SrGa2ZrO6 (space group R32) | PBEsol | theoretical density 6.209 g/cc | average nearest-neighbor distance 2.012 angstrom | cell length a 5.427 angstrom | unit-cell edge length c 13.03 angstrom | ⟨d_NN⟩ (Ga site, 6-fold coordination) 1.980 angstrom